According to r2SCAN, Zr₄MnCu (space group #124) has a volume per atom of 19.5 A^3/atom.

According to r2SCAN+rVV10, Rb₂WS₄ (space group #62) has a net magnetization of 0.00 μB per atom.

At the derived from the RPA on the spins' coupling (on r2SCAN+U's orbitals) level, CoHPO3·H2O (space group Pca21) (remark: too small to rank the orders) shows an E_FM − E_AFM for the lowest antiparallel configuration (RPA) of 0.0 meV per magnetic atom.

According to r2SCAN+rVV10, BaSiTe3 (space group P-1) has a first-step O₂ uptake by mass of 2.9 %.

At the r2SCAN level, CoGa₄Al (space group #140) shows a ρ of 6.58 g/cm³, a formation energy with respect to competing phases of 36 meV/atom, a cohesive energy E_c of 3.42 eV per atom and a density of states at the Fermi level of 0.38 per eV per atom.

At the r2SCAN+U level, Ag₃V₄O₁₂ (space group #5) shows an E_form of -1.77 eV per atom.

According to r2SCAN+rVV10, Ba(BrO₃)₂ (space group #15) has a ρ of 4.21 g/cm³, a formation energy with respect to competing phases of 102 meV/atom and a cohesive energy E_c of 3.27 eV per atom.

According to r2SCAN+U+rVV10, Ni₃(PO₄)₂·8H₂O (space group #12) has an E_form of -1.43 eV per atom.

At the r2SCAN level, La₆Ir₂O (space group #14) shows a volume per atom of 27.7 A^3/atom.

According to r2SCAN+DMFT at 600 K with U = 0.5 eV, J = 0.1 eV and a fixed double counting, paramagnetic, Ca2PtSi2 (space group C2/m) (u: 0.5, j: 0.1, double counting: fixed, bands: r2scan, kelvin: 600) has an energy gap from paramagnetic DMFT of 0.0 eV, a DMFT quasiparticle mass enhancement m*/m_b of 1.00, a DMFT Sommerfeld coefficient C_el/T per formula unit of 3.8 mJ/(mol K²), a maximum persistent local magnetic moment along one axis in the paramagnetic state (DMFT) of 0.01 Bohr magnetons and a largest instantaneous local magnetic moment along one axis from DMFT of 0.84 Bohr magnetons.

At the r2SCAN level, MgTi₂O₄ (112̄0) (space group #160) shows a surface energy γ of 1.58 J m-2.

According to r2SCAN, Mn₂Fe₃Al₃ (space group #71) has a max. atomic moment of 3.37 Bohr magnetons, a saturation magnetization of 0.00 T and a modulus of the electron spin polarization P(E_F) of 0.00 %.

According to PBEsol, Gd₆NiTe₂ (space group #189) has a compression modulus of 59 GPa.

At the r2SCAN level, Cs2Se (space group Pnma) shows a compression modulus of 13 GPa.

At the HSE06 level, Rb₂CaCl₄ (space group #139) shows a calculated band gap E_g of 6.27 eV.

According to r2SCAN, NbRh₅ (space group #65) has a ρ of 11.79 g/cm³, a formation energy with respect to competing phases of 12 meV/atom, a cohesive energy E_c of 5.98 eV per atom and a density of states at the Fermi level of 0.73 per eV per atom.

According to HSE06, LiNb₆Cl₁₉ (space group #51) has a calculated band gap E_g of 1.68 eV.

According to r2SCAN, orthorhombic MnFeP (space group #62) has an elastic shear modulus of 109 GPa and a Young's modulus of 273 GPa.

At the r2SCAN level, LaIn5 (space group Cmmm) shows an elastic shear modulus of 17 GPa and a Young's modulus of 47 GPa.

According to r2SCAN+rVV10, LaAg₂Bi₂ (space group #63) has an E_form of -0.53 eV per atom.

According to r2SCAN, LaAuSb₂ (space group #129) has an E_form of -0.86 eV per atom.

According to r2SCAN, Ga₄GeO₇ (space group #31) has a volume per atom of 14.4 A^3/atom.

According to r2SCAN+U, K₂NaVOF₅ (space group #107) has an E_form of -3.06 eV per atom.

According to r2SCAN, TiPd₆Cu (space group #123) has a compression modulus of 186 GPa.

According to r2SCAN, Ti₂VIn (space group #225) has an elastic shear modulus of 45 GPa and a Young's modulus of 118 GPa.

According to r2SCAN, Pr₂Ni₃Ge₅ (space group #72) (remark: 4f levels left out) has a calculated band gap E_g of 0.00 eV.

At the HSE06 level, MgAlCrO₄ spinel (space group #74) shows an E_form of -2.83 eV per atom.

At the r2SCAN level, the (10-12) surface of Ti5Ga4 (space group P63/mcm) shows a WF of 4.00 eV.

According to r2SCAN, TiTa₂C₃ (space group #164) has a ρ of 11.42 g/cm³, a formation energy with respect to competing phases of 22 meV/atom, a cohesive energy E_c of 8.07 eV per atom and a density of states at the Fermi level of 0.29 per eV per atom.

At the AFQMC on cohesion (with the RPA's size correction) level, SrMg₃GeN₄ (space group #8) shows an auxiliary-field QMC cohesive energy E_coh of 4.15 eV per atom and a relative correlation contribution to the cohesive energy of 46.4 %.

According to HSE06, ordered Ge₀.₁₂₅Si₀.₈₇₅ (space group #215) has a calculated band gap E_g of 0.95 eV.

At the r2SCAN level, MgHfO₃ (space group #161) shows a volume per atom of 11.3 A^3/atom.